Simulation summary

monoclinic TaMg2N3 (space group C2/c, No. 15) by r2SCAN => modulus of rigidity (G) 79 GPa, tensile modulus 204 GPa
Al3B4N (space group P3m1) by r2SCAN => V/N 9.3 A^3/atom
Ga2GeSi3P2 (space group R3m) by r2SCAN => D_calc 3.63 g/cm3, E_coh 4.03 eV atom⁻¹
tetragonal LaPSeS3 (space group I4_1cd, No. 110) by r2SCAN+rVV10 => ΔE_f -1.27 eV atom⁻¹
hexagonal CuLi2N (space group P6/mmm, No. 191) by r2SCAN => D_calc 3.54 g/cm3, energy relative to the most stable decomposition products 35 meV atom⁻¹, E_coh 3.29 eV atom⁻¹, density of states at the Fermi level 0.04 per eV per atom
tetragonal OsO2Cl (space group P4/mmm, No. 123), wavelength: 633, thickness: 20 by PBEsol, from the optical spectrum => ω_p,intra 6.92 eV
cubic Al2Pd (space group Fm-3m, No. 225) by PBE => net magnetic moment μ 0.00 Bohr magnetons per atom
triclinic NaKSb2S4 (space group P1, No. 1) by HSE06 => theoretical smallest direct band-gap energy E_g,dir 2.06 eV
hexagonal TiLaSi3 (space group P6_3/mmc, No. 194) by r2SCAN => D_calc 4.66 g/cm3, energy relative to the most stable decomposition products 25 meV atom⁻¹, E_coh 5.24 eV atom⁻¹, density of states at the Fermi level 0.28 per eV per atom
orthorhombic HfGeTe4 (space group Cmc2_1, No. 36), temperature: 600, bands: hse06, carriers: holes, doping: 19 by phonons at Γ and the response to a field (r2SCAN+rVV10) => ε_s (AMSET input) 16.5, effective polar optical phonon energy 15 meV
CaTh3As4 (space group Pm-3m) by phonons alone in r2SCAN, at 300 K => r2SCAN electron mean free path at 300 K 11.5 nm
hexagonal BeZrSi (space group P-6m2, No. 187) by r2SCAN => bulk resistivity at room temperature 14.0 μΩ-cm